DFT results

r2SCAN+rVV10 predicts that a lone Bi adatom on stepped Cu(111) at the B step (triangular microfacet) has a minimum Cu distance at the step's foot of 2.70 Å, a Bader charge at the foot of the step of 0.11 e and a magnitude of the Hirshfeld spin moment at the step's foot of 0.00 μB.